Calculated properties

With GGA-PBEsol, we obtain for diffusion of Ge along the Ir(111)–α-quartz SiO2(0001) coincidence boundary, SiO2 being O-terminated (13:4 supercell match, relative rotation 13.9°, with the strain (-0.4% and -0.4%) applied to SiO2) (remark: the same calculation in r2SCAN missed its lab check; an idealized interface; metastable, as the host can rebuild around the defect) a relative energy of the Ge interstitial or interstitialcy, referenced to the most stable Ge state there of 0.00 eV.